MnCl2(10-14) facet, reaction Mn(NMe3)2* + 2 Cl* → Mn vacancy + MnCl2(NMe3)2(g) at a top Mn atom (originally bonded to 5 Cl), in-plane supercell area: 1.58 nm2 by r2SCAN+rVV10 (remark: not checked against measurements; a state may be metastable) -> E_des of the etch product 2.01 eV
alpha-PdCl2(110), reaction Pd(N2H4)2* + 2 Cl* → Pd vacancy + PdCl2(N2H4)2(g) at a top Pd atom (originally bonded to 4 Cl), in-plane supercell area: 1.55 nm2 by HSE06-D3(BJ)//r2SCAN+rVV10 (remark: not checked against measurements) -> E_des of the etch product 4.00 eV
fluorine-terminated bixbyite-type In2O3(111) with a F surface density of 3.4 nm⁻², reaction In(en)* + 3 F* → In vacancy + InF3(en)(g) (en = ethylenediamine) at a top In atom (originally bonded to 3 O and 3 F), in-plane supercell area: 1.78 nm2 by HSE06-D3(BJ)//r2SCAN+rVV10 (remark: not checked against measurements) -> E_des of the etch product 5.64 eV
fluorinated α-Al2O3 (0001) surface with an F coverage of 10.2 nm⁻², reaction Al(CH3COO)* + 2 F* → Al vacancy + AlF2(CH3COO)(g) at a top Al atom (originally bonded to 3 F and 3 O), rebuilt surface structure, A_cell = 1.37 nm² by ωB97M-V//r2SCAN+rVV10 (remark: not checked against measurements; the surface has many rebuilt forms, and lower ones may exist) -> E_des of the etch product 5.56 eV
5-coordinated surface site of CrF3 (01-12), reaction CrCl3* → Cr vacancy + CrCl3(g) at a top Cr atom (originally bonded to 5 F), in-plane supercell area: 1.27 nm2 by r2SCAN+rVV10 (remark: not checked against measurements; a state may be metastable; includes a rearrangement of the surface) -> E_des of the etch product 5.38 eV
LaCl3(10-10) facet, reaction La(PEt3)* + 3 Cl* → La vacancy + LaCl3(PEt3)(g) at a top La atom (originally bonded to 8 Cl), in-plane supercell area: 1.96 nm2 by HSE06-D3(BJ)//r2SCAN+rVV10 (remark: not checked against measurements) -> E_des of the etch product 5.17 eV
GaF3(01-12) at its sixfold site, reaction Ga(OCH3)3* → Ga vacancy + Ga(OCH3)3(g) at a top Ga atom (originally bonded to 6 F), 2.01 nm² cell by r2SCAN+rVV10 (remark: not checked against measurements; a state may be metastable) -> E_des of the etch product 5.37 eV
ZrO2(-111) (monoclinic, fluorinated surface, 18.0 F/nm²), reaction Zr(HCOO)4* → Zr vacancy + Zr(HCOO)4(g) at a top Zr atom (originally bonded to 6 F; already out on the surface, 6.4 Å from its lattice site), rebuilt surface structure, A_cell = 1.33 nm² by HSE06-D3(BJ)//r2SCAN+rVV10 (remark: not checked against measurements; the last uptake includes an O atom's return to its site; the surface has many rebuilt forms, and lower ones may exist; the surface is metastable, as it has a lower form) -> E_des of the etch product 4.25 eV
SnF4(001) facet, reaction Sn(DME)* + 4 F* → Sn vacancy + SnF4(DME)(g) (DME = 1,2-dimethoxyethane) at a top Sn atom (originally bonded to 6 F), in-plane supercell area: 1.65 nm2 by r2SCAN+rVV10 (remark: not checked against measurements) -> E_des of the etch product 4.17 eV
CdF2(111) facet, reaction Cd(NH3)* + 2 F* → Cd vacancy + CdF2(NH3)(g) at a top Cd atom (originally bonded to 7 F), in-plane supercell area: 1.50 nm2 by rev-vdW-DF2//r2SCAN+rVV10 (remark: not checked against measurements) -> E_des of the etch product 4.08 eV
CuCl2(001) facet, reaction Cu(SCH3)* + Cl* → Cu vacancy + CuCl(SCH3)(g) at a top Cu atom (originally bonded to 4 Cl), in-plane supercell area: 1.67 nm2 by HSE06-D3(BJ)//r2SCAN+rVV10 (remark: not checked against measurements; a lower magnetic state may exist; its electronic state is in doubt) -> E_des of the etch product 3.82 eV
ScF3(100) at its fivefold site, reaction Sc(CF3COO)2* + F* → Sc vacancy + ScF(CF3COO)2(g) at a top Sc atom (originally bonded to 5 F), 1.62 nm² cell by HSE06-D3(BJ)//r2SCAN+rVV10 (remark: not checked against measurements; a state may be metastable; includes a rearrangement of the surface; the vacancy's form may be peculiar to r2SCAN+rVV10) -> E_des of the etch product 6.15 eV
bare hexagonal La2O3(0001), reaction La(acnac)3* + 3 H* (on O) → La vacancy holding 3 H + La(acnac)3(g) (acnac = 4-iminopent-2-en-2-olate) at a top La atom (originally bonded to 6 O), 1.20 nm² cell by rev-vdW-DF2//r2SCAN+rVV10 (remark: not checked against measurements; a state may be metastable; crowded by its periodic images) -> E_des of the etch product 3.19 eV
exposed (100) plane of delta-phase ZnCl2, reaction ZnI2* → Zn vacancy + ZnI2(g) at a top Zn atom (originally bonded to 4 Cl), in-plane supercell area: 1.82 nm2 by ωB97M-V//r2SCAN+rVV10 (remark: not checked against measurements) -> E_des of the etch product 2.44 eV
HfF4(-111) facet, reaction Hf(OCH3)3* + F* → Hf vacancy + HfF(OCH3)3(g) at a top Hf atom (originally bonded to 6 F), in-plane supercell area: 1.78 nm2 by ωB97M-V//r2SCAN+rVV10 (remark: not checked against measurements) -> E_des of the etch product 3.65 eV
bare CuO(111), reaction Cu(acnac)2* + 2 H* (on O) → Cu vacancy holding 2 H + Cu(acnac)2(g) (acnac = 4-iminopent-2-en-2-olate) at a top Cu atom (originally bonded to 3 O), 1.39 nm² cell by r2SCAN+rVV10 (remark: not checked against measurements; a state may be metastable; another spin state is close in energy; includes a change of distant moments; its electronic state is in doubt; r2SCAN+rVV10 distorts this crystal's cell) -> E_des of the etch product 2.58 eV
MgCl2(10-14) facet, reaction Mg(SCH3)* + Cl* → Mg vacancy + MgCl(SCH3)(g) at a top Mg atom (originally bonded to 5 Cl), in-plane supercell area: 1.56 nm2 by RPBE//r2SCAN+rVV10 (remark: not checked against measurements) -> E_des of the etch product 2.01 eV
6-fold site of α-AlF3(01-12), reaction AlI* + 2 F* → Al vacancy + AlF2I(g) at a top Al atom (originally bonded to 6 F), in-plane supercell area: 1.92 nm2 by RPBE//r2SCAN+rVV10 (remark: not checked against measurements) -> E_des of the etch product 2.94 eV
chlorine-terminated m-HfO2(-111) with a Cl surface density of 9.2 nm⁻², reaction Hf(OiPr)3* + Cl* → Hf vacancy + HfCl(OiPr)3(g) at a top Hf atom (originally bonded to 4 O and 3 Cl), in-plane supercell area: 1.31 nm2 by HSE06-D3(BJ)//r2SCAN+rVV10 (remark: not checked against measurements; includes the strain of a crowded layer; may include a rearrangement of the surface) -> E_des of the etch product 2.74 eV
SrF2(111) facet, reaction Sr(acnac)2* → Sr vacancy + Sr(acnac)2(g) (acnac = 4-iminopent-2-en-2-olate) at a top Sr atom (originally bonded to 7 F), in-plane supercell area: 1.29 nm2 by HSE06-D3(BJ)//r2SCAN+rVV10 (remark: not checked against measurements) -> E_des of the etch product 5.05 eV
NiCl2(10-14) with one added NiCl2 unit, reaction Ni(NMe3)2* + 2 Cl* → NiCl2(NMe3)2(g) at the added Ni atom (originally bonded to 4 Cl), in-plane supercell area: 1.44 nm2 by HSE06-D3(BJ)//r2SCAN+rVV10 (remark: not checked against measurements) -> E_des of the etch product 1.57 eV
LaF3(0001) facet, reaction La(CF3COO)3* → La vacancy + La(CF3COO)3(g) at a top La atom (originally bonded to 9 F), in-plane supercell area: 1.33 nm2 by r2SCAN+rVV10 (remark: not checked against measurements) -> E_des of the etch product 6.90 eV
clean (100) surface of MgO, reaction MgCl2(N2H4)* + 2 H* (on O) → Mg vacancy holding 2 H + MgCl2(N2H4)(g) at a top Mg atom (originally bonded to 5 O), in-plane supercell area: 1.41 nm2 by HSE06-D3(BJ)//r2SCAN+rVV10 (remark: not checked against measurements; a state may be metastable) -> E_des of the etch product 3.50 eV
LiF(100) facet, reaction Li(PEt3)* + F* → Li vacancy + LiF(PEt3)(g) at a top Li atom (originally bonded to 5 F), in-plane supercell area: 1.18 nm2 by r2SCAN+rVV10 (remark: not checked against measurements) -> E_des of the etch product 3.94 eV